First-principles data

| Formula | Symmetry | System | Functional | Result |
|---|---|---|---|---|
| O3-NaScO2 | - | +1.2% uniaxial strain along [0001] | mBJ | computed lowest direct band-gap energy E_dir 5.952 eV |
| LiCuCl2 | No. 166 | at 3 GPa | r²SCAN+D3(BJ) | average electron effective mass 0.41 m0 |